Computed values

According to DFT (PBEsol), MoZrP (No. 189) (structure optimized with r2SCAN) has a ballistic conductance per area (across the (0001) plane) of 0.344 ×10¹⁵ S/m², a ballistic conductance per area (across the (10-10) plane) of 0.212 ×10¹⁵ S/m², a ballistic conductance per area (across the (11-20) plane) of 0.215 ×10¹⁵ S/m² and a ballistic conductance per area (across the (10-11) plane) of 0.322 ×10¹⁵ S/m². At the PBEsol Born charges level, the cell's unreacted O-H bonds (12, held in place) around the step O-H* + HfI4 → O-HfI3* + HI on OH-terminated α-Al2O3(0001) with 15.3 bridging OH nm⁻² (1.4 nm² per periodic cell) (remark: not checked against measurements; the product may have lower forms; rough, from few k-points) shows a summed infrared intensity of their stretches (after the step, field normal to the surface) of 67 km/mol. At the HSE06 on r²SCAN geometries level, an In atom (bonded to 5 O; 2.96 Å from the defect) at an O vacancy (charge 0; the missing O was bonded to 3 In; nearest metals In at 1.3 Å, In at 2.2 Å, In at 3.0 Å, Zn at 3.3 Å and In at 3.3 Å) in non-crystalline In–Ga–Zn oxide with [In]:[Ga]:[Zn] = 5:1:6 (remark: such values missed their lab check, which had only other elements; a learned potential made the glass; includes a lasting rearrangement of the glass) shows a quadrupole coupling C_Q of ¹¹⁵In of 227 MHz. According to ωB97M(2)//PBE0-D3(BJ), the gas-phase reaction V(NMe2)4 + HF → VF(NMe2)3 + HNMe2 (remark: not checked against measurements; the reactants first form a complex; the barrier from the reactants' complex may be much higher) has an activation enthalpy at 298 K (one step, from separated reactants) of -36.1 kJ/mol. According to r²SCAN on HSE06 geometries, an Al–vacancy defect pair (Al_Si–V_O) in Si2N2O (No. 36) (charge 0, spin 1/2, about C1 symmetry, nucleus: N with 2 Si at 1.69 to 1.70 Å and 1 Al at 1.80 Å, 3.88 Å from the atom with the most spin) (remark: this charge is never the stable one; in a test radical the isotropic part was over 25% off the all-electron value) has an isotropic ¹⁴N hyperfine coupling a of 10.1 MHz and an axial ¹⁴N hyperfine coupling b (A∥ = a + 2b) of 1.55 MHz. According to a collision-limit estimate on ωB97M-V//PBE0-D3(BJ) with Lindemann falloff, the gas-phase reaction SiH(CH3)3 → Si(CH3)3 + H (remark: not checked against measurements) has a log10 of an upper bound on the rate constant in s⁻¹ (300 °C, in 100 Pa of N2) of -19.5. According to DD-PBE0 on HSE06 geometries, a Si monovacancy (V_Si) in zircon-type HfSiO4 (charge -2, spin 1, about C2 symmetry, nucleus: Si with 4 O at 1.62 to 1.63 Å, 3.4 Å from the atom with the most spin, mean of 2 alike) (remark: this charge is never the stable one) has a net spin on the atom (in its Voronoi cell) of 0.000 electrons. At the ωB97X-D3(BJ) level, gaseous HfMeCl2 (name: dichloro(methyl)hafnium) shows a Hirshfeld charge on the Hf atom of 0.61 e, a Hirshfeld charge on the methyl ligand of -0.18 e, a Hirshfeld charge on each Cl atom of -0.22 e, a Hirshfeld spin population on the Hf atom of 0.93, a Hirshfeld spin population on the methyl ligand of 0.03 and a Hirshfeld spin population on each Cl atom of 0.02. According to rev-vdW-DF2 on r²SCAN+rVV10 geometries, one CO2 molecule in amorphous SiO2 with one OH group to six Si (modelled as Si36O75H6) (at one cell's bottleneck, centred 0.7 Å from the nearest atom of the undisturbed glass, closest contact O to H 1.97 Å) (remark: not checked against measurements; the glass is a bond-switching model; a lower path may be missing) has a barrier to permeation (highest point of the easiest path through the glass, relative to the free gas) of 0.56 eV and a barrier to diffusion (highest point of the easiest path through the glass, relative to the lowest site) of 0.86 eV. According to HSE06 + a hydrogenic model with r²SCAN's band mass, interstitial Zn (Zn_i) in 3C-SiC (No. 216) (remark: a lower state may be missing; this method missed its lab check) has a transition level above valence band (+2/+1) of 2.06 eV, a transition level below conduction band (+2/+1) of 0.17 eV, a transition level above valence band (+1/0) of 2.19 eV and a transition level below conduction band (+1/0) of 0.04 eV. At the r2SCAN meta-GGA level, O on As's site with added H near the interface of Al2O3 on As-terminated In0.5Ga0.5As(001) (4.4 Å into the In0.5Ga0.5As from interface 1, the upper As-terminated (001) face of In0.5Ga0.5As against Al2O3) (remark: one site in one model; one charge is only metastable; its depth differs with its charge; the same calculation in HSE06 missed its lab check) shows a transition level above valence band of In0.5Ga0.5As (+2/0) of -0.04 eV. According to r2SCAN meta-GGA, a vacancy–H defect pair (V_F–H_i) in fluorite CaF2 (charge 0, atom: F with 4 Ca at 2.35 to 2.36 Å, 2.7 Å from the defect) (remark: the H fills the vacancy) has a Bader charge of F (ground state) of -0.85 e and a change in the Bader charge of F (from the perfect crystal) of 0.00 e. According to LC-ωPBE-D3(BJ)/SMD//B3LYP-D4, HF2⁻-mediated Si–N bond scission in the SiCN model cluster Si(OH)3-N(CH3)2 in water (3 additional explicit water molecules, 1 M etchant, associative mechanism) (remark: this method missed its lab check; ωB97M-V's Si-N barriers are far below those from measured etch rates) has a Gibbs energy barrier at 25 °C (largest rise from the reactants or any minimum reached first) of 29.4 kJ/mol and a log10 of the Eyring rate per bond in s⁻¹ (25 °C, 1 mol/L of etchant) of 7.6. According to r²SCAN-D4//ωB97X-D3(BJ), gaseous MoCp2Cl (name: chlorobis(cyclopentadienyl)molybdenum) (remark: not checked against measurements; a ground state's spin is unsure) has an adiabatic ionization energy of 6.22 eV. According to rev-vdW-DF2, Al(CH3CH(CH2)CH3)2* + CuI* → Al(CH3CH(CH2)CH3)2I* + Cu* on the Al-terminated θ-CuAl2(001) surface (remark: this method puts whole depositions too far uphill; the surface itself rearranges) has a reaction energy (each species adsorbed separately) of 0.04 eV. At the PBE0-D3(BJ)//ωB97X-D3(BJ) level, the gas-phase dissociation Ga(acac) → Ga + acac (acac: acetylacetonato) (remark: not checked against measurements) shows a bond dissociation energy at 0 K of 4.25 eV.